| Crystal | Symmetry | Case | Functional | Result |
|---|---|---|---|---|
| TiO2-II | Pbcn | +2% uniaxial strain along [010] | PET-MAD-S 1.6 (machine-learned potential) | E_strained − E_unstrained 2.313 meV atom⁻¹; uniaxial normal stress (compression negative) 3.730 GPa |
| AsIn2N | P-4m2, #115 | -3% biaxial strain in the (001) plane, other dimensions held | DFT-PBEsol | calculated electronic band gap 0.00 eV |